First-principles data

gas-phase oxygen atom transfer reaction Pt(CH3)2(CO)2 + N2O → PtO(CH3)2(CO)2 + N2 / ωB97M-V//ωB97X-D3(BJ) (remark: this method missed its lab check on transition metals' reaction enthalpies; a species has a lower, rearranged form) / ΔH of reaction at 298 K 64.8 kJ mol⁻¹ / ΔG of reaction at 100 °C and 1 bar 62.9 kJ mol⁻¹ / ΔG of reaction at 200 °C and 1 bar 62.2 kJ mol⁻¹ / ΔG of reaction at 300 °C and 1 bar 61.3 kJ mol⁻¹ / ΔG of reaction at 400 °C and 1 bar 60.3 kJ mol⁻¹
dissociation of adsorbed CHOH into adsorbed COH and adsorbed H on the Si-terminated (021) surface of ZrSi2 (c < a < b setting) / harmonic transition-state theory on rev-vdW-DF2 (remark: this method missed its lab check on barriers) / log10 of the forward rate coefficient in s⁻¹ at 200 °C 4.6 / log10 of the forward rate coefficient in s⁻¹ at 300 °C 6.1 / log10 of the forward rate coefficient in s⁻¹ at 400 °C 7.2 / log10 of the reverse rate coefficient in s⁻¹ per surface site at 300 °C, for unit coverages of the reacting species 5.2
amorphous In-Ga mixed oxide with a molar In-to-Ga ratio of 1:5, O atom (bonded to 2 In and 1 Ga; 3.44 Å from the defect) at an O vacancy holding one H (charge -1; as H on metal; the missing O was bonded to 1 In and 2 Ga; nearest metals Ga at 1.7 Å, In at 1.8 Å, Ga at 2.2 Å, Ga at 3.2 Å and Ga at 3.3 Å) / DFT-r2SCAN (remark: not checked against measurements; a learned potential made the glass; metals trap two of the electrons, and in HSE06 such forms are almost never as stable as charge +1; without the cell's charged background, about 0.2 eV higher per unit of positive charge; with the core hole its sign may differ) / initial-state O 1s binding energy relative to the average for oxygen in the defect-free film -0.27 eV / initial-state chemical shift of the O 1s XPS binding energy from the same atom's defect-free value -0.17 eV
clean NiAl(110) surface, ordered monolayer of the alkyne C6H10 (R-C≡CH → RCC* + ½ H2, R = butyl), surface density 3.46 molecules per nm², 2 in each cell / r2SCAN+rVV10 on rev-vdW-DF2 geometries (remark: not checked against measurements) / average reaction energy per adsorbate (uncoated surface and gas as reference, negative = favourable) -1.64 eV / work function of the bare surface 4.88 eV
Al vacancy near the interface of pseudomorphic Al0.5Ga0.5N on GaN(0001), 6.0 Å into the Al0.5Ga0.5N from interface 2, the N face, (000-1), of GaN against Al0.5Ga0.5N, at a site bonded to 4 N, Fermi level at the VBM of GaN, against fcc Al / DFT-r2SCAN (remark: one site in one model; the defect moves or rebonds away from this site; not converged with the cell's size; not checked against measurements) / defect formation energy in charge state +4 10.22 eV / defect formation energy in charge state +3 9.57 eV
Ruddlesden-Popper phase Sr5Ti4O13 with 2 K-for-Sr and 2 Ta-for-Ti substitutions per 2 formula units, lowest-energy arrangement found, stress-free, space group C2, axes of the ideal Ruddlesden-Popper cell with a ≤ b / PBEsol on r2SCAN+rVV10 geometries (remark: not checked against measurements) / average BEC of O along a -3.05 e / average Born effective charge of O along the b axis -3.05 e / average Born effective charge of O along the c axis -2.70 e
Pbcn-phase Hf0.5Zr0.5O2 with Sn substituting 6.25% of the cations, polar-phase (001) in-plane lattice, ε∥ = -2%, this phase in its lowest-energy epitaxial orientation, single quasirandom Hf15Zr15Sn2O64 supercell / HSE06 on r2SCAN+rVV10 geometries (remark: not checked against measurements) / total energy relative to the ferroelectric orthorhombic (Pca2_1) film -44.5 meV per formula unit
hexagonal lanthanum(III) oxide in P-3m1, trigonal, Sb substituting for La, charge -1, spin 1/2, about Cs symmetry, nucleus: O with 1 Sb at 2.16 Å and 3 La at 2.34 to 2.48 Å, 2.16 Å from the atom with the most spin, mean of 2 alike / r2SCAN on HSE06 geometries (remark: this charge is never the stable one) / ¹⁷O quadrupole coupling constant -2.56 MHz / Voronoi atomic spin population ρ 0.091 electrons